[HSE] Cl on S's site beside Cl on S's site in the same plane in free-standing monolayer 2H-MoS2 (remark: such values missed their lab check): (0/-1) CTL above the VBM = 2.35 eV, (0/-1) CTL below the CBM = -0.13 eV, (0/-1) charge transition level relative to the vacuum level = -4.03 eV
[r²SCAN with HSE06 band edges] ordered In0.125Al0.875N (space group Cm), Pt_Al center, atomically ordered alloy, substitution at the 2a Wyckoff site, 4 neighbouring N atoms, average site–N distance 1.91 Å (remark: spin-orbit coupling matters here, and is left out; less sure for a partly filled d or f shell; the host's gap may be too narrow): (+2/+1) CTL above the VBM = 0.61 eV, (+2/+1) CTL below the CBM = 3.92 eV, (+1/0) CTL above the VBM = 1.52 eV, (+1/0) CTL below the CBM = 3.01 eV, (0/-1) CTL above the VBM = 2.64 eV, (0/-1) CTL below the CBM = 1.89 eV